DFT results

RPBE ΔSCF on r2SCAN+rVV10 geometries predicts that a C atom (bonded to 2 C and 2 Co) of intact adsorbed dicobalt hexacarbonyl tert-butylacetylene on bare NiSi(010), in the setting Pnma, whose b is the shortest axis (coverage 0.44 per nm²) (remark: its lab check passed, but had no case like this; the thin slab distorts; the surface is metastable, as it has a lower form; partly dissociated, with a bond stretched by over 18%; a bond of the surface opens) has a BE(C 1s) relative to the Fermi edge with single-line experimental calibration of 283.52 eV.

r2SCAN+rVV10//rev-vdW-DF2 predicts that the bond-breaking step IrCl(CO)3* → Ir(CO)3* + chlorine adatom on iridium (111) with a preadsorbed NH density of 5.8 nm⁻² (1.03 nm² cell) (remark: the same calculation in rev-vdW-DF2 missed its lab check on clean surfaces' barriers; a bond is so stretched that an adsorbate may be little more than its pieces; the layer rearranges into a higher form than its reference, and a lower one may exist; the saddle has no imaginary mode on a rigid slab) has an intrinsic activation energy of the surface step, from the adsorbed reactant of 0.39 eV.

r²SCAN gives dissolved Ta in HfC in Fm-3m (rich limits set by the pure elements or spontaneous vacancies, ignoring other compounds) (remark: this method missed its lab check) an equilibrium activation energy for diffusion by the Hf vacancy mechanism, relative to its most stable site (Hf-rich limit) of 14.54 eV and an activation energy for Hf-vacancy-mediated diffusion at equilibrium under C-rich conditions, referenced to the most stable site of 13.10 eV.

ωB97M-V/SMD//B3LYP-D4 predicts that the intermediate in the aqueous cleavage of the Ga-N bond of GaCl2(H2O)-NHGa(OH)2(H2O) (a cluster model of GaN) by HF with H3O⁺ (3 further explicit waters, etchant at 1 mol/L, its parts already together, a path on which the metal first binds the new group; at this point: with the bond whole and a new group other than water on the metal) has a Wiberg bond index of the Ga–N bond to the leaving group of 0.56, an intrinsic atomic orbital (IAO) charge on the Ga center of 1.09 e, an intrinsic atomic orbital (IAO) charge of the departing nitrogen of -0.95 e and a Ga-F Wiberg bond order (new bond) of 0.49.

ωB97X-D3(BJ) gives the transition state of the gas-phase protolysis TiH(CH3)Cp2 + H2 → TiH2Cp2 + CH4 (singlet path) an absolute value of the imaginary frequency of 863 1/cm, a length of the additional Ti-H bond between the two reactants of 1.76 Å, a MBO(Ti–H) for the additional bond between reactants 1 and 2 of 0.31 and a sum of Hirshfeld atomic charges Σq over the fragment from reactant 1 of -0.01 e.

rev-vdW-DF2 predicts that the reaction 2 Ru(Me-amd)2(CO)2(g) + 4 SiHCl3(g) → Ru2Si3(s) + SiCl4(g) + 4 CH3NCCH2(g) + 4 HCN(g) + 4 CO(g) + 4 H2(g) + 8 HCl(g) (Me-amd: N,N'-dimethylacetamidinate) (remark: this method missed its lab check, putting depositions too far uphill) has a reaction free energy at 400 °C with each gas at 1 bar of 0.32 eV.

r²SCAN predicts that a Ga atom (bonded to 4 O at 1.80 to 1.92 Å) in amorphous indium gallium zinc oxide with an atomic ratio of In:Ga:Zn = 1:4:1 (defect-free, quenched sample 4) (remark: such values missed their lab check; a learned potential made the glass) has a C_Q(⁷¹Ga) of -19.2 MHz and a η_Q of 0.75.

transition-state theory on rev-vdW-DF2//r2SCAN+rVV10 predicts that the reaction F* + H* → HF(g) (recombinative desorption) at the two atoms of one dimer (Ge-F and Sn-H) on Ge(001)-(2×1), bare except at the reaction site (2.56 nm² cell) (remark: r2SCAN+rVV10 missed its lab check on barriers) has a decadic logarithm of the kinetic constant for passing over the barrier, k in s⁻¹, at 300 °C of 1.1, a decadic logarithm of the kinetic constant for passing over the barrier, k in s⁻¹, at 400 °C of 2.9 and a decadic logarithm of the kinetic constant for passing over the barrier, k in s⁻¹, at 500 °C of 4.2.